crystal  space group  system  theory  result
Au1 In4 Sb5  Imm2  fixed In4GaSb5 cell  DFT (PBEsol)  density of states within about 0.2 eV of the Fermi level 0.477 states/eV per atom
MgScTa  P3m1  -  revTPSS  density of states within about 0.2 eV of the Fermi level 0.597 states/eV per atom; mean Fermi velocity 2.912 10⁵ m/s
N5 W3 Zr2  P-6m2  fixed Ti2W3N5 cell  HSE06 hybrid DFT  density of states within about 0.2 eV of the Fermi level 0.176 states/eV per atom
Mg1 Ni1 Zn1  Imma  fixed MgIrZn cell  r2SCAN meta-GGA  density of states within about 0.2 eV of the Fermi level 0.418 states/eV per atom; Drude plasma energy (mean over directions) 5.072 eV; resistivity times mean free path, ρλ (mean over directions) 12.49 10⁻¹⁶ Ω m²
Au2 Ge1 Hg1 Te4  I-42m  -  OFR2  density of states within about 0.2 eV of the Fermi level 0.131 states/eV per atom
La1 Pt1 Si1  I41md  (001) biaxial strain, ε = -1.5%  HSE06 hybrid DFT  density of states within about 0.2 eV of the Fermi level 0.453 states/eV per atom; mean in-plane stress, positive in tension -2.413 GPa
B1 Nb1 Se1  R-3m  uniaxial strain ∥ [1-100]: +1.5%  rVV10  density of states within about 0.2 eV of the Fermi level 0.244 states/eV per atom; energy relative to the unstrained cell 2.576 meV/atom; uniaxial stress, positive in tension 3.452 GPa
V2MoTe6  C2/m  -2.25% uniaxial strain along [010]  DFT-LDA  density of states within about 0.2 eV of the Fermi level 0.516 states/eV per atom; energy relative to the unstrained cell 4.675 meV/atom; uniaxial stress, positive in tension -2.457 GPa
MgTi2C  R-3m  -  HSEsol  density of states within about 0.2 eV of the Fermi level 0.361 states/eV per atom; mean Fermi velocity 3.784 10⁵ m/s
Hf1 Pb1 Zr1  P4/nmm  -  DFT (PBEsol)  density of states within about 0.2 eV of the Fermi level 0.700 states/eV per atom
La2 Ti1 Y1  Pmmm  -  DFT (PBEsol)  density of states within about 0.2 eV of the Fermi level 1.394 states/eV per atom; mean Fermi velocity 2.893 10⁵ m/s; shear modulus (Hill average) 21.15 GPa; Young's modulus (Hill average) 53.89 GPa; Drude plasma energy (mean over directions) 4.154 eV; Drude plasma energy (in the basal plane) 4.480 eV
Cu1 W5  Cmmm  -  TPSS  density of states within about 0.2 eV of the Fermi level 0.794 states/eV per atom
ScCuRhSi2  I-4m2  -  r2SCAN meta-GGA  density of states within about 0.2 eV of the Fermi level 0.595 states/eV per atom
Ag2 Mg1 Sr1 Zn2  P-3m1  -  AM05  density of states within about 0.2 eV of the Fermi level 0.396 states/eV per atom
CoPdAg2In  P3m1  -  DFT (PBEsol)  density of states within about 0.2 eV of the Fermi level 1.065 states/eV per atom; spin polarisation near the Fermi level -63.55 %; largest spin moment on one atom 1.821 μB
C1 N3 Nb1 W3  P3m1  -  r2SCAN meta-GGA  density of states within about 0.2 eV of the Fermi level 0.372 states/eV per atom
C2 Mo1 Si1  P63mc  -  DFT (PBEsol)  density of states within about 0.2 eV of the Fermi level 0.350 states/eV per atom; shear modulus (Hill average) 103.0 GPa; Young's modulus (Hill average) 268.0 GPa; elastic constant C11 379.6 GPa; elastic constant C12 153.7 GPa; elastic constant C13 124.6 GPa
B4 Fe1 W1  Immm  -  r2SCAN meta-GGA  density of states within about 0.2 eV of the Fermi level 0.376 states/eV per atom; spin polarisation near the Fermi level -8.32 %; largest spin moment on one atom 3.175 μB
As1 Zr2  I4/mmm  -  DFT-LDA  density of states within about 0.2 eV of the Fermi level 0.576 states/eV per atom
N1 Sc1 Sn1 Ti1  P-3m1  -  r2SCAN meta-GGA  density of states within about 0.2 eV of the Fermi level 0.470 states/eV per atom
In2 S2 Te1  R3m  -  r²SCAN+SOC  density of states within about 0.2 eV of the Fermi level 0.216 states/eV per atom
Na1 Sb1 Te2 Zr2  R-3m  -  BLYP  density of states within about 0.2 eV of the Fermi level 0.398 states/eV per atom
Hf1 Sb1 Sr1  I4/mmm  -  SG4  density of states within about 0.2 eV of the Fermi level 0.890 states/eV per atom; shear modulus (Hill average) 30.13 GPa; Young's modulus (Hill average) 74.43 GPa; elastic constant C11 88.85 GPa; elastic constant C12 44.66 GPa; elastic constant C13 29.86 GPa
Hf1 N4 V2 W1  Pmm2  -  HSE06 hybrid DFT  density of states within about 0.2 eV of the Fermi level 0.133 states/eV per atom